| crystal | symmetry | method | elastic tensor component C$_{11}$ [GPa] | elastic tensor component C$_{12}$ [GPa] | elastic tensor component C$_{13}$ [GPa] | elastic tensor component C$_{33}$ [GPa] | elastic tensor component C$_{44}$ [GPa] | elastic tensor component C$_{66}$ [GPa] |
|---|---|---|---|---|---|---|---|---|
| NbN (niobium(III) nitride) | I4$_{1}$md | r²SCAN | 726 | 151 | 147 | 645 | 221 | 238 |
| Zr$_{5}$Ni$_{4}$Al intermetallic | P4/m | r²SCAN | 185 | 125 | 115 | 185 | 53.7 | 59.2 |